Simulation summary

formula & system & theory & remark & result \\
\hline
melt-quenched amorphous InGaZnO4 (quench rate 270 K/ps) & O atom (bonded to 2 In and 1 Zn at 1.94 to 2.17 Å), defect-free, quenched sample 8 & HSE06 on r2SCAN geometries & such values missed their lab check; a learned potential made the glass & ¹⁷O quadrupole coupling constant (C_Q) 4.40 MHz \\
low-cristobalite SiO2(101) with 4.9 single silanol groups per square nanometre & reaction O-Hf(OEt)3* → O-HfH(OEt)2* + MeCH=O (β-hydride elimination; following O-H* + Hf(OEt)4 → O-Hf(OEt)3* + EtOH; the grafted Hf is bonded to one O and one OH of the surface), 1.63 nm² cell & ωB97M-V//r2SCAN+rVV10 & not checked against measurements; the saddle may be that of another motion & activation energy 2.01 eV; reverse barrier from the adsorbed products 0.12 eV; effective energy barrier including the desorption step (largest climb from any state to any later state) 2.78 eV \\